Computed values

InGaZnO₄ (amorphous), O atom (bonded to 3 In and 1 Zn at 2.07 to 2.27 Å), quenched sample no. 8, free of defects / HSE06 on r2SCAN geometries (remark: such values missed their lab check; a learned potential made the glass) / ¹⁷O NMR quadrupolar coupling parameter C_Q 4.46 MHz
NO on amorphous SiO₂ with 4.1 Si-CH₃ groups/nm², not dissociated, surface concentration 0.69E14 cm-2 / ωB97M-V//r2SCAN+rVV10 (remark: not checked against measurements; one small patch, and a learned potential made the glass; at best metastable, as a reacted form is lower in r2SCAN+rVV10) / adsorption energy, defined as E(adsorbate/surface) − E(surface) − E(free adsorbate) -0.24 eV